Simulation summary

Compound & Symmetry & Case & Theory & Remark & Electron affinity χ [eV] \\
\hline
BaTiNiAs$_2$ & - & (100)-oriented slab, thickness: approx. 12 Å & hybrid DFT (HSE06) & doubtful & 3.25 \\
(010) InAl$_2$AsSb$_2$ surface & Imm2 & 12.9 Å thick layer & HISS+SOC & - & 4.06 \\
(101) cristobalite-type GeO$_2$ surface & P4$_1$2$_1$2 & 12.3 Å thick layer & DFT (r2SCAN) & - & 4.91 \\
(11-20) MgY$_2$GeO$_6$ surface & R-3 & 5.4 Å thick layer & DFT-PBEsol & - & 3.09 \\
BeZnTe2 & Cm & (010) surface, 6.2 Å film & hybrid DFT (HSE06) & - & 3.69 \\
(010) Li$_2$BrI surface & Cm & 10.8 Å thick layer & hybrid DFT (HSE06) & - & 1.78 \\
CuF3 & C2/m & sheet, 2 layers & r2SCAN+D4 & - & 8.45 \\
TlHBr$_2$ & - & (100)-oriented slab, thickness t ≈ 7 Å (ordered-cell indices), Cl substitution at the outermost Br sites & DFT-PBEsol & - & 3.35 \\
SrB$_2$C$_2$ & - & (100)-oriented slab, approximately 8 Å in thickness, {110}-oriented with respect to the parent tetragonal axes & hybrid DFT (HSE06) & - & 3.23 \\
(100) Ge$_2$Si surface & P2/m & slab thickness 10.3 Å, H-passivated & DFT (r2SCAN) & - & 3.30 \\
AsSe$_2$ & C2/m & 2D slab, number of layers: 2 & HSE06+D3 & - & 4.01 \\
LuCuZnAs2 & P3m1 & (11-20) surface, 6.0 Å film & DFT (r2SCAN) & - & 3.91 \\
Ga$_4$BP$_4$Sb & - & (11-20)-oriented slab, thickness t ≈ 8 Å (ordered-cell indices), N substitution at the outermost P sites & DFT (r2SCAN) & - & 3.90 \\
(010) CsBeBr$_3$ surface & Cmc2$_1$ & 21.4 Å thick layer & DFT-PBEsol & doubtful: the cells may differ in a second way, such as a distortion that only some of them made, so their differences needn't come from the stated change & 1.89 \\
(010) BaAuSbTe$_3$ surface & P2$_1$/m & 6.7 Å thick layer & HSEsol & - & 3.53 \\
(110) antifluorite Rb$_2$O surface & - & 14.2 Å thick layer & DFT-PBEsol & - & 1.23 \\